Within r2SCAN+U, BaNi3FeO8 (C2/m) is found to have a separation of the two highest valence bands in the VBM spin channel of 0.16 eV.